Within ωB97X, CsKZnSiTe4 (I222) is found to have an energy of mixing from Cs2ZnSiTe4 and K2ZnSiTe4 in the I-42m structure of 8.837 meV/atom.